Computed values

* V_O–2H complex near the interface of SiO₂ on the polar GaN faces, interface 1, GaN (0001) (Ga face)/amorphous SiO₂, d = 2.5 Å into the SiO₂: HSE06 (remark: one site in one model; the defect moves or rebonds away from this site; not checked against measurements) binding energy (positive if bound) relative to 2 separate atoms of interstitial H 3.9 Å into the amorphous SiO2 (Fermi level at mid-gap of GaN) -1.41 eV